Relaxed structures from a DFT study of interstitial Li at the perfect screw dislocation in GaP (F-43m)

They can include metastable forms and reference structures, such as a clean host or a free molecule. Learned potentials proposed many of the starting structures, and made any amorphous part.

The defect in the dipole's cell (Ga288LiP288, charge +1), relaxed in r2SCAN:
577
Lattice="20.4179 -18.8984 1.9269 19.8643 18.8984 -1.9277 0 0 15.4207" pbc="T T T"
Ga 28.944 9.84 -0.942
P 13.31 8.984 -0.711
P 26.704 9.1 -0.73
Ga 13.306 6.623 -0.643
Ga 15.535 9.785 -0.571
Ga 24.451 13.036 -0.575
P 17.796 5.89 -0.481
P 24.481 5.948 -0.543
Ga 20.017 6.698 -0.467
P 20.008 9.059 -0.508
Ga 22.232 9.867 -0.547
P 15.533 12.149 -0.537
P 22.224 12.229 -0.489
Ga 17.755 12.957 -0.454
Ga 17.824 3.532 -0.34
P 17.732 15.318 -0.313
Ga 19.946 16.138 -0.287
Ga 39.162 0.391 0.02
P 19.873 18.493 -0.033
Ga 5.567 0.46 0.096
Ga 28.846 0.553 0.172
P 24.703 -3.513 0.382
Ga 13.576 -2.841 0.367
P 5.476 2.806 0.369
Ga 34.609 3.491 0.394
Ga 26.922 -2.698 0.468
P 32.385 2.656 0.546
Ga 7.702 3.554 0.609
Ga 11.35 -6.051 0.739
P 11.395 -3.733 0.66
P 7.701 5.925 0.713
P 29.213 -6.68 0.819
Ga 30.077 6.692 0.86
P 30.083 9.052 0.938
Ga 9.933 6.666 1.032
P 9.938 9.035 0.955
P 9.089 -6.698 1.069
Ga 31.43 -5.936 1.161
Ga 27.819 3.681 1.241
P 27.825 6.008 1.165
Ga 12.177 9.778 1.169
Ga 25.588 9.886 1.237
P 31.407 -3.503 1.27
P 12.238 2.679 1.296
P 14.439 5.858 1.327
P 25.59 12.252 1.307
Ga 6.768 -2.662 1.449
Ga 16.664 6.657 1.424
Ga 23.362 6.731 1.393
P 16.657 9.02 1.374
P 23.359 9.092 1.365
Ga 18.881 9.825 1.42
Ga 14.406 12.931 1.374
P 4.555 -3.499 1.517
Ga 33.677 -2.814 1.523
Li 30.942 -0.922 1.543
P 10.303 -0.552 1.501
P 25.622 2.804 1.518
Ga 14.453 3.494 1.471
P 21.141 5.921 1.469
P 18.87 12.187 1.468
Ga 21.093 12.995 1.462
P 18.948 2.744 1.623
Ga 21.161 3.561 1.606
P 21.06 15.354 1.614
P 33.516 -0.445 1.805
Ga 12.441 0.354 1.845
Ga 25.577 0.437 1.827
P 16.824 -0.432 1.95
P 23.404 -0.378 1.911
Ga 2.202 0.423 1.923
Ga 19.027 0.391 1.9
Ga 35.798 0.382 1.921
P 6.688 -0.324 2.003
P 19.228 -16.153 2.196
Ga 21.445 -15.335 2.214
P 21.334 -3.545 2.204
Ga 16.886 -2.789 2.19
Ga 23.545 -2.725 2.245
P 21.417 -12.976 2.348
P 19.147 -6.713 2.349
P 14.673 -3.603 2.314
P 35.731 2.719 2.283
Ga 4.364 3.585 2.309
Ga 16.944 -12.241 2.388
Ga 23.64 -12.174 2.424
P 16.933 -9.88 2.442
Ga 19.159 -9.074 2.396
Ga 14.683 -5.961 2.441
Ga 21.367 -5.904 2.356
P 14.715 -13.045 2.481
P 23.634 -9.811 2.454
P 25.857 -6.647 2.516
P 28.114 -3.506 2.543
Ga 10.197 -2.8 2.497
Ga 12.458 -9.105 2.648
Ga 25.858 -9.01 2.586
P 8.826 2.885 2.623
Ga 31.217 3.502 2.621
P 12.461 -6.75 2.664
Ga 28.094 -5.886 2.699
P 31.221 5.868 2.715
Ga 8.746 0.564 2.895
Ga 28.854 0.567 2.909
Ga 28.949 9.858 2.916
P 11.079 5.87 3.025
P 32.599 -6.756 3.085
Ga 7.964 -5.861 3.057
P 28.964 2.882 3.115
Ga 11.079 3.496 3.122
Ga 26.706 6.744 3.143
P 13.299 9.017 3.146
P 26.711 9.102 3.138
P 7.988 -3.485 3.217
Ga 13.307 6.648 3.214
Ga 30.298 -2.894 3.332
P 24.483 5.953 3.315
P 20.005 9.053 3.346
Ga 15.53 9.798 3.284
Ga 22.23 9.86 3.308
P 15.521 12.162 3.317
Ga 24.449 13.027 3.274
P 34.813 -3.603 3.432
Ga 24.497 3.595 3.437
P 17.789 5.879 3.374
Ga 20.011 6.691 3.387
P 22.223 12.221 3.364
Ga 17.746 12.965 3.402
Ga 3.41 -2.723 3.502
P 15.589 2.703 3.456
Ga 17.811 3.518 3.516
P 17.717 15.327 3.545
Ga 37.031 -2.791 3.553
P 22.286 2.78 3.551
Ga 19.934 16.145 3.572
P 26.809 -0.337 3.741
P 3.267 -0.377 3.832
P 20.149 -0.404 3.848
P 36.962 -0.433 3.792
Ga 15.63 0.357 3.819
Ga 22.338 0.426 3.82
Ga 39.174 0.392 3.841
P 19.847 18.499 3.834
P 13.384 -0.458 3.919
Ga 5.449 0.427 3.916
Ga 32.582 0.375 3.922
P 22.566 -16.122 4.119
P 18.009 -3.579 4.13
Ga 20.219 -2.759 4.105
Ga 18.098 -15.374 4.153
P 24.687 -3.503 4.234
Ga 13.525 -2.808 4.221
P 5.488 2.798 4.226
P 18.067 -13.014 4.296
Ga 20.293 -12.204 4.284
P 20.282 -9.843 4.326
P 22.497 -6.674 4.309
Ga 18.03 -5.938 4.271
Ga 26.896 -2.676 4.312
P 30.436 -0.571 4.268
Ga 34.6 3.504 4.278
P 24.759 -12.954 4.357
Ga 15.815 -9.106 4.386
Ga 22.507 -9.037 4.365
P 15.811 -6.747 4.354
Ga 24.721 -5.868 4.401
P 32.377 2.691 4.449
Ga 13.593 -12.264 4.455
Ga 26.984 -12.172 4.53
P 13.591 -9.908 4.526
P 26.982 -9.813 4.537
P 11.279 -3.508 4.496
Ga 7.691 3.67 4.505
Ga 11.3 -5.902 4.588
P 7.684 6.001 4.583
P 29.226 -6.71 4.683
Ga 30.072 6.675 4.71
Ga 29.219 -9.073 4.76
P 9.941 9.043 4.814
P 30.08 9.039 4.786
P 9.081 -6.673 4.931
Ga 9.938 6.678 4.887
Ga 31.487 -6.079 5.017
P 27.842 5.927 5.028
P 31.542 -3.758 5.128
Ga 27.834 3.559 5.138
Ga 12.179 9.779 5.06
Ga 25.578 9.891 5.091
P 12.226 2.631 5.181
P 14.432 5.841 5.179
Ga 23.356 6.727 5.25
P 16.655 9.016 5.223
P 23.354 9.087 5.221
P 25.575 12.248 5.166
Ga 14.407 12.925 5.247
Ga 6.787 -2.698 5.277
Ga 14.447 3.47 5.334
P 21.136 5.922 5.323
Ga 16.658 6.651 5.278
Ga 18.881 9.824 5.273
P 18.873 12.188 5.318
Ga 21.098 12.999 5.314
P 4.562 -3.513 5.365
Ga 33.725 -2.843 5.382
P 25.613 2.808 5.374
Ga 8.718 0.521 5.512
P 18.947 2.743 5.474
Ga 21.159 3.563 5.457
P 21.07 15.361 5.461
P 33.785 -0.487 5.698
P 16.819 -0.439 5.745
Ga 19.014 0.388 5.723
Ga 25.698 0.464 5.656
P 6.579 -0.373 5.79
P 23.486 -0.365 5.764
Ga 2.194 0.423 5.808
Ga 35.938 0.371 5.784
Ga 12.353 0.318 5.914
P 19.227 -16.155 6.046
Ga 16.877 -2.793 6.03
Ga 21.444 -15.34 6.064
P 14.666 -3.611 6.137
P 21.344 -3.538 6.068
Ga 23.556 -2.714 6.109
P 35.76 2.709 6.135
Ga 4.361 3.585 6.149
P 21.418 -12.981 6.202
Ga 16.944 -12.236 6.249
P 19.15 -6.709 6.21
Ga 21.372 -5.899 6.215
Ga 23.641 -12.176 6.279
P 16.935 -9.875 6.303
P 23.631 -9.815 6.308
Ga 19.16 -9.07 6.255
Ga 14.68 -5.97 6.282
P 14.717 -13.036 6.35
Ga 25.859 -9.027 6.436
P 25.851 -6.663 6.365
P 28.086 -3.52 6.362
P 8.822 2.76 6.413
Ga 12.453 -9.111 6.47
P 12.452 -6.752 6.46
Ga 28.081 -5.886 6.539
Ga 31.177 3.514 6.511
Ga 10.197 -2.894 6.565
P 30.441 -0.581 6.582
P 31.206 5.877 6.58
Ga 28.944 9.84 6.768
Ga 7.944 -5.873 6.925
Ga 30.329 -2.907 6.92
P 10.291 -0.57 6.908
P 11.066 5.863 6.876
P 32.598 -6.761 7.003
P 28.962 2.766 7.042
Ga 11.04 3.496 6.952
Ga 26.7 6.747 6.969
P 13.311 8.98 7.001
P 26.704 9.099 6.979
P 7.948 -3.511 7.104
Ga 13.306 6.621 7.068
Ga 15.535 9.785 7.14
Ga 24.45 13.036 7.135
P 17.795 5.891 7.229
P 24.481 5.945 7.167
Ga 20.016 6.699 7.244
P 20.007 9.06 7.202
Ga 22.232 9.867 7.163
P 15.534 12.147 7.174
P 22.223 12.229 7.222
P 34.811 -3.613 7.32
P 15.615 2.71 7.318
Ga 24.493 3.587 7.307
Ga 17.755 12.957 7.256
Ga 37.024 -2.793 7.425
Ga 3.423 -2.715 7.35
P 22.279 2.778 7.403
Ga 17.824 3.532 7.37
P 17.734 15.317 7.397
Ga 19.947 16.139 7.423
Ga 32.504 0.327 7.545
Ga 22.328 0.423 7.646
P 3.349 -0.365 7.69
P 20.122 -0.4 7.691
P 26.719 -0.372 7.666
P 36.965 -0.439 7.705
Ga 15.791 0.367 7.67
Ga 39.163 0.391 7.728
P 19.877 18.494 7.675
P 13.641 -0.485 7.756
Ga 5.567 0.46 7.805
Ga 28.852 0.53 7.94
P 22.56 -16.12 7.977
Ga 18.108 -15.365 8.009
P 17.992 -3.573 7.983
Ga 20.204 -2.755 7.955
Ga 20.298 -12.203 8.138
Ga 18.02 -5.933 8.126
P 24.7 -3.515 8.091
Ga 13.576 -2.841 8.077
P 5.477 2.806 8.079
Ga 34.592 3.478 8.114
P 18.075 -13.01 8.151
P 24.762 -12.952 8.215
P 20.285 -9.843 8.18
Ga 15.805 -9.1 8.243
Ga 22.509 -9.038 8.221
P 15.797 -6.738 8.21
P 22.5 -6.678 8.165
Ga 26.92 -2.699 8.183
Ga 13.579 -12.247 8.315
Ga 24.724 -5.875 8.254
P 32.37 2.636 8.27
Ga 7.702 3.554 8.319
Ga 26.982 -12.15 8.414
P 13.572 -9.881 8.382
P 26.985 -9.793 8.404
Ga 11.35 -6.051 8.45
P 11.395 -3.733 8.37
P 7.702 5.925 8.424
P 29.222 -6.681 8.53
Ga 29.226 -9.053 8.617
Ga 30.077 6.692 8.572
P 30.082 9.053 8.648
Ga 9.933 6.667 8.742
P 9.939 9.036 8.665
P 9.089 -6.699 8.779
Ga 31.442 -5.918 8.873
P 27.825 6.006 8.874
Ga 12.179 9.777 8.882
Ga 25.589 9.885 8.947
P 31.427 -3.522 8.971
P 12.239 2.679 9.006
Ga 27.826 3.678 8.951
P 14.439 5.857 9.039
P 25.59 12.252 9.016
Ga 16.664 6.657 9.135
Ga 23.363 6.73 9.103
P 16.657 9.02 9.085
P 23.359 9.091 9.075
Ga 18.881 9.826 9.131
Ga 14.407 12.929 9.086
P 4.554 -3.498 9.228
Ga 33.671 -2.81 9.234
Ga 6.768 -2.662 9.159
P 10.303 -0.552 9.212
P 25.626 2.801 9.229
Ga 14.454 3.494 9.182
P 21.141 5.921 9.179
P 18.87 12.187 9.179
Ga 21.092 12.996 9.173
P 18.949 2.744 9.333
Ga 21.161 3.561 9.316
P 21.059 15.354 9.325
P 33.54 -0.458 9.526
Ga 25.583 0.432 9.538
P 23.406 -0.378 9.622
Ga 2.204 0.424 9.632
Ga 12.441 0.354 9.556
Ga 19.028 0.391 9.611
Ga 35.785 0.366 9.631
P 16.824 -0.432 9.661
P 6.687 -0.323 9.713
P 19.228 -16.153 9.906
Ga 21.444 -15.334 9.924
P 21.333 -3.546 9.914
Ga 16.886 -2.788 9.901
P 14.673 -3.603 10.024
Ga 23.544 -2.725 9.953
P 35.735 2.711 9.993
Ga 4.365 3.587 10.018
P 21.417 -12.975 10.059
Ga 16.939 -12.245 10.1
Ga 23.64 -12.172 10.134
Ga 19.157 -9.075 10.106
P 19.146 -6.714 10.059
Ga 21.366 -5.905 10.066
P 14.711 -13.054 10.193
P 16.932 -9.883 10.152
P 23.636 -9.808 10.163
P 25.864 -6.64 10.224
Ga 14.683 -5.961 10.152
P 28.127 -3.486 10.24
Ga 10.197 -2.8 10.207
Ga 25.861 -9.004 10.295
P 8.826 2.886 10.333
Ga 31.218 3.505 10.327
Ga 12.458 -9.104 10.359
P 12.461 -6.75 10.375
Ga 28.101 -5.865 10.4
P 31.222 5.871 10.427
Ga 8.745 0.564 10.605
Ga 28.877 0.569 10.563
Ga 28.949 9.859 10.625
P 11.079 5.87 10.735
P 32.602 -6.761 10.795
Ga 7.963 -5.86 10.767
P 28.967 2.886 10.83
Ga 11.079 3.497 10.832
P 26.711 9.102 10.848
P 7.987 -3.484 10.928
Ga 13.307 6.648 10.926
Ga 26.707 6.743 10.851
P 13.299 9.018 10.859
Ga 30.335 -2.81 10.954
P 24.484 5.952 11.025
Ga 15.53 9.797 10.996
Ga 22.23 9.86 11.018
P 15.522 12.161 11.029
Ga 24.449 13.027 10.984
P 34.818 -3.606 11.139
Ga 24.5 3.594 11.144
P 17.789 5.879 11.084
Ga 20.011 6.691 11.097
P 20.005 9.053 11.056
P 22.223 12.221 11.074
Ga 17.746 12.965 11.114
Ga 3.409 -2.723 11.213
P 15.59 2.703 11.167
Ga 17.811 3.518 11.226
Ga 37.033 -2.79 11.264
P 22.288 2.78 11.262
P 17.717 15.327 11.257
Ga 19.933 16.145 11.285
P 3.266 -0.377 11.543
P 36.977 -0.432 11.496
P 26.826 -0.323 11.452
Ga 15.63 0.357 11.529
Ga 22.34 0.426 11.53
P 19.848 18.5 11.547
P 13.384 -0.458 11.629
P 20.151 -0.403 11.559
Ga 5.448 0.428 11.627
Ga 32.59 0.369 11.581
Ga 39.182 0.392 11.55
P 22.568 -16.121 11.828
P 18.009 -3.579 11.841
Ga 20.22 -2.758 11.815
Ga 18.095 -15.375 11.863
P 24.691 -3.499 11.94
Ga 13.525 -2.807 11.931
P 30.458 -0.555 11.921
P 5.488 2.799 11.936
P 18.068 -13.014 12.006
Ga 20.293 -12.204 11.994
P 20.283 -9.842 12.036
P 22.499 -6.672 12.018
Ga 18.031 -5.937 11.982
Ga 26.898 -2.66 11.999
Ga 34.603 3.505 11.979
P 24.761 -12.953 12.067
Ga 15.815 -9.105 12.096
Ga 22.508 -9.036 12.075
P 15.811 -6.746 12.064
Ga 24.724 -5.864 12.107
P 32.385 2.687 12.149
Ga 13.592 -12.262 12.164
Ga 26.985 -12.168 12.24
P 13.592 -9.907 12.236
P 26.984 -9.809 12.245
P 11.279 -3.507 12.206
Ga 7.692 3.672 12.215
Ga 11.3 -5.901 12.298
P 7.685 6.003 12.292
P 29.228 -6.701 12.387
Ga 30.073 6.68 12.416
Ga 29.22 -9.065 12.467
P 9.941 9.047 12.522
P 30.08 9.043 12.496
P 9.081 -6.672 12.641
Ga 9.938 6.68 12.596
Ga 31.487 -6.06 12.716
P 27.843 5.932 12.74
P 31.539 -3.736 12.795
Ga 27.836 3.564 12.838
Ga 12.177 9.786 12.769
Ga 25.578 9.891 12.801
P 12.226 2.631 12.891
P 14.433 5.84 12.89
P 16.655 9.016 12.935
P 23.354 9.087 12.931
P 25.575 12.248 12.876
Ga 6.787 -2.698 12.987
Ga 14.447 3.47 13.045
P 21.136 5.922 13.033
Ga 16.659 6.65 12.988
Ga 23.357 6.727 12.959
Ga 18.881 9.824 12.983
P 18.874 12.187 13.029
Ga 14.407 12.926 12.957
Ga 21.098 12.999 13.024
P 4.562 -3.513 13.075
Ga 33.721 -2.847 13.083
P 25.616 2.812 13.085
Ga 8.717 0.522 13.223
P 18.947 2.744 13.184
Ga 21.159 3.564 13.166
P 21.07 15.36 13.172
P 33.806 -0.482 13.367
Ga 19.014 0.388 13.433
Ga 25.702 0.468 13.356
P 6.579 -0.373 13.501
P 16.819 -0.439 13.456
P 23.49 -0.363 13.476
Ga 2.194 0.423 13.521
Ga 35.956 0.377 13.483
Ga 12.353 0.318 13.625
Ga 16.877 -2.793 13.74
P 19.232 -16.154 13.754
Ga 21.447 -15.339 13.773
P 14.667 -3.61 13.847
P 21.347 -3.536 13.778
Ga 23.56 -2.712 13.815
P 35.767 2.714 13.838
P 21.42 -12.979 13.911
P 19.152 -6.707 13.92
Ga 21.374 -5.898 13.925
Ga 4.361 3.586 13.859
Ga 16.946 -12.234 13.957
Ga 23.643 -12.174 13.989
P 16.937 -9.874 14.013
P 23.633 -9.813 14.017
Ga 19.162 -9.068 13.964
Ga 14.681 -5.969 13.992
P 14.719 -13.035 14.058
Ga 25.861 -9.025 14.144
P 25.852 -6.66 14.073
P 28.079 -3.514 14.062
P 8.822 2.761 14.123
Ga 12.454 -9.109 14.179
P 12.453 -6.751 14.17
Ga 28.081 -5.882 14.241
P 30.449 -0.553 14.235
Ga 31.191 3.522 14.199
Ga 10.197 -2.893 14.275
P 31.208 5.883 14.286
Ga 7.944 -5.873 14.635
Ga 30.319 -2.901 14.578
P 10.291 -0.569 14.618
P 11.066 5.864 14.585
P 32.594 -6.747 14.706
Ga 11.04 3.497 14.662
Ga 26.699 6.749 14.679
P 7.948 -3.511 14.815
P 28.969 2.788 14.754
P 34.806 -3.609 15.026
P 15.615 2.71 15.028
Ga 24.492 3.59 15.015
Ga 37.022 -2.793 15.137
Ga 3.423 -2.715 15.061
P 22.279 2.779 15.113
Ga 32.566 0.391 15.168
P 3.349 -0.366 15.402
P 20.122 -0.4 15.401
P 26.723 -0.367 15.38
P 36.96 -0.437 15.415
Ga 15.791 0.367 15.38
Ga 22.327 0.424 15.355
P 13.641 -0.485 15.466
P 22.561 -16.119 15.688
Ga 18.115 -15.362 15.716
P 17.993 -3.572 15.693
Ga 20.206 -2.754 15.665
Ga 20.3 -12.201 15.847
Ga 18.022 -5.932 15.836
P 18.078 -13.007 15.86
P 24.762 -12.951 15.925
P 20.287 -9.841 15.89
Ga 22.511 -9.037 15.931
P 15.798 -6.737 15.92
P 22.501 -6.676 15.875
Ga 13.582 -12.243 16.021
Ga 15.807 -9.098 15.952
Ga 24.726 -5.875 15.963
Ga 26.982 -12.15 16.124
P 13.573 -9.878 16.092
P 26.984 -9.793 16.114
Ga 29.226 -9.057 16.327
